Simulation summary

* Al₂O₃, O knock-on, corundum structure, bonded to 4 Al, 190-atom cell at 0 K, kicked along [0.96 -1 0.04 0.74], 29° from pointing at a bonded neighbour, on a line that passes 0.8 Å from the O atom 2.6 Å ahead, one trajectory after a recoil of 46.9 eV: HSE06 on r2SCAN geometries (remark: not checked against measurements) maximum potential energy along the trajectory relative to the perfect crystal 34.38 eV
* Si₃N₄, Si knock-on, β-Si3N4 structure, bonded to 4 N, 182-atom cell at 0 K, kicked along [0.18 -0.36 0.18 -1], 49° from pointing at a bonded neighbour, on a line that passes 0.8 Å from the Si atom 4.1 Å ahead, one trajectory after a recoil of 67.5 eV: r2SCAN molecular dynamics PE at 3.67 fs, referenced to the perfect lattice 7.70 eV, PE at 5.3 fs, referenced to the perfect lattice 10.37 eV, PE at 7.56 fs, referenced to the perfect lattice 11.72 eV, PE at 11.1 fs, referenced to the perfect lattice 16.80 eV, PE at 16.17 fs, referenced to the perfect lattice 32.77 eV, PE at 24.57 fs, referenced to the perfect lattice 32.67 eV
* Si (Fd3̄m, cubic), Si knock-on, bonded to 4 Si, 144-atom cell at 0 K, kicked about 3° off [-3-1-1], 57° from pointing at a bonded neighbour, on a line that passes 0.2 Å from the Si atom 4.5 Å ahead, one trajectory after a recoil of 22.6 eV: r2SCAN (remark: not checked against measurements) maximum potential energy along the trajectory relative to the perfect crystal 18.05 eV
* MgO (Fm3̄m, cubic), O knock-on, bonded to 6 Mg, 184-atom cell at 0 K, kicked along [-0.73 -0.14 -1], 37° from pointing at a bonded neighbour, on a line that passes 0.6 Å from the O atom 2.9 Å ahead, one trajectory after a recoil of 27.1 eV: r2SCAN molecular dynamics PE at 28.47 fs, referenced to the perfect lattice 17.95 eV, PE at 42.75 fs, referenced to the perfect lattice 20.08 eV, PE at 63.63 fs, referenced to the perfect lattice 20.54 eV, PE at 93.4 fs, referenced to the perfect lattice 17.64 eV, PE at 138.93 fs, referenced to the perfect lattice 16.56 eV